Calculated properties

At the r²SCAN level, α-AlF3 [R-3c] shows an aluminum electric field gradient (V_zz) of -0.085 ×10²¹ V/m², an asymmetry parameter η of the Al EFG tensor of 0.00, a magnitude of the Al quadrupole coupling constant of 0.301 MHz, an Al NQR frequency ν_NQR (highest line) of 0.090 MHz, a fluorine electric field gradient (V_zz) of 11.9 ×10²¹ V/m² and an asymmetry parameter η of the F EFG tensor of 0.12.
According to r²SCAN+rVV10, Cs3MoS4 [Pnma] has an E_hull of 0.0 meV/atom, an E_coh per atom of 3.83 eV/atom and a density of 3.75 g/cc.